LDA+U predicts that Zn$_{\mathrm{Cu}}$ in YCuF$_6$ (R-3, #148) (1 out of 4) (remark: doubtful: the moment doesn't fit the electron count, so bands are partly filled on this k-mesh) has a total spin magnetic moment of the cell of 5.983 Bohr magnetons and a maximum local spin moment of 1.131 Bohr magnetons.